Within PBE+D3, trigonal Al₃In₃N₄P₂ (space group P3m1) (remark: doubtful: it includes the strain energy of another functional's geometry) is found to have a ΔHf of -0.43 eV atom⁻¹.

hexagonal MoSnS₄ (space group P-6m2) (under 0.5 GPa) was studied in rev-vdW-DF2 (remark: doubtful: the gap is so narrow that the bands may be crossed or inverted), where its calculated direct band gap equals 1.150 eV.

tetragonal yttrium oxychloride (space group P4/nmm) was studied in DFT (PBE), where its static relative permittivity equals 20.3.

orthorhombic In₈AgAu (space group C222) was studied in DFT (PBEsol) (remark: doubtful: the k-mesh, or the interpolation on it, may be too coarse), where its mean density of states in a window of roughly ±0.2 eV centred on EF equals 0.380 states/eV per atom.

hexagonal SiC (silicon carbide) (space group P-6m2) (uniaxial strain ε = +2% along [1-100]) was studied in HSE06 hybrid DFT, where its calculated band gap equals 2.43 eV. Experimentally, unstrained SiC (α, P63mc) has a band gap of 3.02 eV (indirect).

Within PET-OMat-S (machine-learned potential), TiMoC (space group I-4m2) (+0.5% biaxial strain in the (001) plane) is found to have a strain energy of 0.806 meV atom⁻¹ and an average in-plane stress (tensile positive) of 2.018 GPa.

Within MACE-MPA-0 (machine-learned potential), YPdScO4 (space group I4mm) (remark: without LO-TO splitting) is found to have a top zone-centre optical mode of 693 cm-1.

Within DFT (PBEsol), rhombohedral PbSi₇ (space group R3m) is found to have a mean density of states in a window of roughly ±0.2 eV centred on EF of 0.150 states/eV per atom.

WReS3Te (space group P3m1) was studied in DFT (PBE), where its mean density of states in a window of roughly ±0.2 eV centred on EF equals 0.463 states/eV per atom, its largest on-site spin moment equals 0.000 μ_B and its electron spin polarization in an energy window around EF equals 8.56 %.

Within DFT (PBE), monoclinic Ir₂GeSi (space group P2₁) ((001) in-plane biaxial strain of +1.5%) is found to have a strain energy of 5.282 meV atom⁻¹ and an average in-plane stress (tensile positive) of 4.017 GPa.

tetragonal Rb₂FBr (space group P4/mbm) was studied in DFT (PBE), where its electron effective mass m* equals 0.42 m_e.

A 2D sheet of In₄Te₂SeS (uniaxially strained by -1.5% along a shortest lattice vector) was studied in DFT (PBE) (remark: doubtful), where its ionization potential equals 5.19 eV.